First-principles data

gaseous SbCl2(NHtBu), name: (tert-butylamido)dichloroantimony | G0W0@ωB97X-D3(BJ)//ωB97X-D3(BJ) (remark: not checked against measurements) | BE of occupied level 20 (levels counted from the highest, degeneracies grouped): 24.3 eV | BE of occupied level 21 (levels counted from the highest, degeneracies grouped): 24.4 eV | BE of occupied level 22 (levels counted from the highest, degeneracies grouped): 25.2 eV | BE of occupied level 23 (levels counted from the highest, degeneracies grouped): 27.8 eV
monoclinic Ga₂O₃, Mg–Mg defect pair (Mg_Ga–Mg_Ga), charge +1, spin 3/2, on the Ga site with 6 O at a mean 2.00 Å and the Ga site with 6 O at a mean 2.00 Å, about C1 symmetry, nucleus: Ga with 4 O at 1.80 to 1.91 Å, 1.91 Å from the atom with the most spin | r2SCAN on HSE06 geometries (remark: the isotropic part lacks core polarization; in a test radical the isotropic part was over 25% off the all-electron value) | isotropic hf interaction constant a of ⁶⁹Ga: -27.6 MHz | ⁶⁹Ga anisotropic hyperfine parameter b (A∥ = a + 2b): 0.68 MHz